At the PBEsol level, Cl replacing Sc at the coincidence-site interface joining the (111) face of Al3Sc to the Si-terminated (111) face of 3C-SiC (areal solute density 1/1.16 nm⁻², commensurate 4:13 surface cells, θ = 13.9°, ε(SiC) = 4.1%, 4.1%) (remark: not checked against measurements; an idealized interface, with no sites tried inside the SiC) shows an E_seg,min (from a substitutional site in bulk Al3Sc, negative if bound) of -2.02 eV.
According to r²SCAN, Mo replacing Al at the coincidence interface between Al3Sc(111) and Ru(0001) (Al site, d = 1.1 Å from interface, 0.87 nm²/solute atom, surface cells 3:13, twist θ = 16.1°, ε(Ru) = 2.7% and 2.7%) (remark: not checked against measurements; an idealized interface, with no sites tried inside the Ru) has an impurity segregation energy with respect to a substitutional lattice site in bulk Al3Sc (negative if bound) of 0.12 eV.
At the r²SCAN level, Mn replacing Al at the coincidence heterointerface of Al3Sc(111) and the N-terminated (0001) face of WC-prototype TaN (areal solute density 1/0.87 nm⁻², commensurate 1:4 surface cells, θ = 0°, ε(TaN) = -1.6%, -1.6%) (remark: not checked against measurements; an idealized interface, with no sites tried inside the TaN) shows an E_seg,min (from a substitutional site in bulk Al3Sc, negative if bound) of -0.16 eV.
According to RPBE, Co substituting for Al at the Al3Sc(111)/N-terminated TiN(111) coincidence interface (areal solute density 1/0.87 nm⁻², commensurate 1:4 surface cells, θ = 0°, ε(TiN) = -3.4%, -3.4%) (remark: not checked against measurements; an idealized interface, with no sites tried inside the TiN) has an E_seg,min (from a substitutional site in bulk Al3Sc, negative if bound) of 0.00 eV.